1. Hg2Mo2O7 [P-1]: r2SCAN electron mass (at 11° from [110]) 0.52 m_e, electron mass (at 5° from [1−10]) 1.6 m_e, electron mass (at 11° from the normal to the ab plane) 2.8 m_e
2. RbBiH2F8 [P-1]: r2SCAN+rVV10 electron mass (at 2° from [110]) 1.3 m_e, electron mass (at 3° from [1−10]) 1.6 m_e, electron mass (at 4° from the normal to the ab plane) 3.5 m_e
3. ErHP4O12 [P21/c]: r2SCAN electron mass (at 8° from c) 0.57 m_e, electron mass (across that direction) 0.54 m_e
4. Nd2B6O10(OH)4·H2O [C2/c]: r2SCAN+rVV10 electron mass (along c) 2.6 m_e, electron mass (along b) 2.8 m_e
5. Sr2NbVO6 [C2/m]: r2SCAN+U electron mass (along b) 0.59 m_e, electron mass (along c) 0.59 m_e
6. K2FePu3O12 [C2/m]: r2SCAN electron mass (at 19° from the normal to the ab plane) 3.9 m_e, electron mass (along b) 6.3 m_e, electron mass (at 19° from a) 15 m_e
7. MgPb2As2 [Cmc21]: r2SCAN+rVV10 electron mass (along c) 0.19 m_e, electron mass (along b) 0.77 m_e, electron mass (along a) 1.1 m_e
8. SrAl2Se4 [Cccm]: r2SCAN+rVV10 electron mass (along a) 0.42 m_e, electron mass (along c) 0.49 m_e, electron mass (along b) 1.2 m_e
9. Ba2(C2HO4)2(C2O4)·2H2O [P21/c]: r2SCAN+rVV10 electron mass (at 8° from [10−1]) 1.7 m_e, electron mass (at 16° from [101]) 5.4 m_e
10. AgCrZrS4 [P2/m]: r2SCAN electron mass (along b) 0.28 m_e, electron mass (at 2° from [101]) 0.74 m_e, electron mass (at 5° from [10−1]) 23 m_e
11. Sr2NAt [R-3m]: r2SCAN+rVV10 electron mass (in the ab plane) 0.26 m_e, electron mass (along c) 0.18 m_e
12. BPSe4 [I222]: r2SCAN+rVV10 electron mass (along c) 0.56 m_e, electron mass (along b) 0.67 m_e, electron mass (along a) 2.4 m_e
13. LiAgGaBr5 [C2/c]: r2SCAN+rVV10 electron mass (along b) 0.37 m_e, electron mass (at 8° from the normal to the bc plane) 0.39 m_e, electron mass (at 8° from c) 0.44 m_e
14. C20H24N2O6S2 [P-1]: r2SCAN+rVV10 electron mass (at 5° from the normal to the ac plane) 2.8 m_e, electron mass (at 5° from a) 3.5 m_e, electron mass (at 5° from c) 14 m_e
15. Ba3Mg2Cu2P4 [P-3m1]: r2SCAN electron mass (in the ab plane) 0.54 m_e, electron mass (along c) 5.8 m_e
16. GaVMoO6 [P42nm]: r2SCAN+U electron mass (in the ab plane) 2.2 m_e, electron mass (along c) 3.0 m_e